{"formula": "GaSnTe2", "sg": "P4/mmm", "case": "neutral Sn vacancy, 32-atom cell", "xc": "PBEsol", "average DOS within approximately ±0.4 eV of the Fermi level [states/eV per atom]": 0.480}
{"formula": "Si₃CGe₂", "sg": "Imm2", "case": "(100) surface plane, 5.5 Å film", "xc": "PBE", "γ_surf [J/m^2]": 1.06}